Calculated properties

| crystal | system | method | remark | result |
|---|---|---|---|---|
| bare tetragonal SrTiO3(001), TiO2-ended | ordered monolayer of the sulfonic acid C6H6O3S (R-SO3H → RSO3* + H*, R = phenyl, H* on a surface anion), 2.2 molecules per nm², 2 per cell | rev-vdW-DF2 | - | mean number of adsorbate–substrate bonds 2 per molecule; bond length ⟨r(O_mol–Ti_surf)⟩ 2.08 Å |
| bare TiO2(110) in the rutile structure | ordered monolayer of the thiol C7H8S (R-SH → RS* + H*, R = benzyl, H* on a surface anion), surface density 2.61 molecules per nm², 1 in each cell | rev-vdW-DF2 | sensitive to the slab's thickness | mean number of adsorbate–substrate bonds 1 per molecule; molecule–substrate bond length d(S–Ti) 2.42 Å |